Calculated properties

a-Ga-Zn-O (cation ratio Ga:Zn = 1:1), O atom (bonded to 2 Ga and 1 Zn at 1.83 to 2.00 Å) (the lower in coupling of 2 such), quenched sample no. 1, free of defects by r2SCAN (remark: such values missed their lab check; a learned potential made the glass) → nuclear quadrupole coupling constant C_Q of ¹⁷O 5.18 MHz, quadrupole asymmetry parameter η 0.53
a-Si:H with 10 at.% H (H₁₂Si₁₀₈ model), reaction Si-Si + HF → Si-F + H-Si of one molecule with one Si-Si bond, at one 2.43 Å bond picked for a low product, with the attacked Si bonded to 4 Si, and the leaving Si to 4 Si at angles of 62°, 91° and 119° to the bond by PBE0-D3(BJ) on r2SCAN+rVV10 geometries (remark: barely checked against measurements; a learned potential made the glass; other bonds change too; some cells of the glass have a lower form; probably about 0.2 eV too low, to judge by coupled cluster on molecules; the highest of 2 saddles) → energy of the activated complex relative to the free gas and the bare glass 0.39 eV